DFT results

| Crystal | Symmetry | Case | Functional | Elastic strain energy [meV per atom] | Shearing stress [GPa] |
|---|---|---|---|---|---|
| NbScSi | Fmmm | +1.5% shear strain between [001] and [010] | PET-OMAD-S (machine-learned potential) | 0.769 | 0.959 |